DFT results

cubic tantalum pentoxide in Fm-3m, Zr-on-Ta substitution (ZrTa) by the study of a defect (r²SCAN, against HSE06's band edges) → formation energy of the dopant with the Fermi level at midgap 1.05 eV
cubic La2 O4 Sr1 in Fd-3m, Ca-on-La substitution (CaLa) by the study of a defect (r²SCAN, against HSE06's band edges, with one trapped carrier's self-interaction removed) → formation energy of the dopant with the Fermi level at midgap -0.14 eV